Calculated properties

With r2SCAN shifted to the HSE06 gap, we obtain for Ba4Nb2O9 (P63/m) a n(E ⊥ c) at 589 nm of 2.01 and a n (E ∥ c, λ = 589 nm) of 1.93.